First-principles data

r2SCAN with HSE06 band edges + a polaron self-interaction correction gives Na on In's site in ZnInGaO4 (R3m) (remark: the host's gap may be too narrow; the carriers probably lie mostly on the host's atoms) a transition level above valence band (-1/-2) of 1.09 eV and a transition level below conduction band (-1/-2) of 1.94 eV.

transition-state theory on ωB97M-V//r2SCAN+rVV10 predicts that the reaction O-[C6H15Si]* + MoO2Cl2 → O-MoOCl2(O[C6H15Si])* at a full inhibitor layer of butyl(dimethylamino)dimethylsilane (bound by SiMe2(nBu)(NMe2) + H* → SiC6H15* + C2H7N; 2.1 per nm²), less one molecule per cell, on a-SiO₂ with an OH site density of 4.1 sites/nm² (1.45 nm² cell, gas at 10 Pa) (remark: not checked against measurements; an unconfirmed saddle; one patch of a glass that a learned potential made; the product can fall back, so it assumes a further step that takes 1 s; the slab has a lower form; with estimated vibrations) has a log10 of the net rate per site in s⁻¹, ignoring competing reactions (250 °C) of -9.8, a log10 of the net rate per site in s⁻¹, ignoring competing reactions (400 °C) of -10.5 and a log10 of the net rate per site in s⁻¹, ignoring competing reactions (550 °C) of -11.1.